Simulation summary

According to r2SCAN+SOC, the (001) surface plane of cubic WSTe (space group F-43m, #216) (t_film = 15.2 Å) (remark: doubtful: it includes the strain energy of another functional's geometry) has an E_surf of 0.45 J m-2.
At the PBEsol level, a nickel atom occupying a rhodium lattice site (Ni_Rh) in hexagonal Rh3La7 (space group P63mc, #186) (site fraction 1/12) (remark: doubtful: the moment doesn't fit the electron count, so bands are partly filled on this k-mesh) shows a net spin magnetization integrated over the cell of 0.552 Bohr magnetons and a maximum local spin moment of 0.014 Bohr magnetons.
At the PBEsol level, cubic NiCu3Te4 (space group P-43m, #215) shows an isotropic Poisson ratio (VRH) of 0.335, a polycrystalline P-wave velocity of 2.631 km/s, a transverse elastic wave velocity in the polycrystal of 1.311 km/s and an elastic Debye temperature θD of 155.6 K.
According to OFR2, trigonal Al11MgN8As4 (space group P3m1, #156) (middle impurity pair) has a density of states N(E) averaged over approximately EF ± 0.4 eV of 0.091 states/eV per atom.
At the PBEsol level, cubic GaAuCa2 (space group Fm-3m, #225) shows a density of states N(E) averaged over approximately EF ± 0.4 eV of 0.571 states/eV per atom.
According to r2SCAN, the (100) surface plane of tetragonal PtPdCaGe2 (space group I-4m2, #119) (t_film = 4.3 Å) has an E_surf of 0.96 J m-2.
At the HSE06 level, HgZn4S2Te3 (space group Cm) shows a separation of the closest pair of atoms of 2.362 Å.
At the r2SCAN+D3(BJ) level, TaSe2 (space group R-3m) shows a density of states N(E) averaged over approximately EF ± 0.4 eV of 0.466 states/eV per atom, an arithmetic mean of the Voigt and Reuss shear moduli of 24.31 GPa, a Young's modulus (Voigt–Reuss–Hill average) of 61.07 GPa, a C11 of 137.6 GPa, a C12 of 27.25 GPa and a C13 of 10.62 GPa.